Calculated properties

substitutional C_Si near the interface of SiO<sub>2</sub> on a Si<sub>3</sub>N<sub>4</sub> substrate, z = 1.8 Å into a-SiO<sub>2</sub> (z = 0 at interface 2), bonding neighbors: 1 N, 3 O
functional: HSE06
remark: one site in one model; includes a wider rearrangement of the stack; its depth differs with its charge; this method missed its lab check
0/-2 CTL referenced to the VBM of amorphous Si<sub>3</sub>N<sub>4</sub>: 4.21 eV
energy from the 0/-2 transition level up to the amorphous Si<sub>3</sub>N<sub>4</sub> CBM: 0.23 eV
0/-2 CTL referenced to the VBM of amorphous SiO<sub>2</sub>: 6.55 eV
energy from the 0/-2 transition level up to the amorphous SiO<sub>2</sub> CBM: 0.92 eV